Calculated properties

Crystal, Space group, Method, Elastic constant C44 [GPa], Elastic constant C55 [GPa], Elastic constant C66 [GPa]
orthorhombic Ba2Bi2O7, Imma, DFT-r2SCAN, 64.8, 44.7, 70.9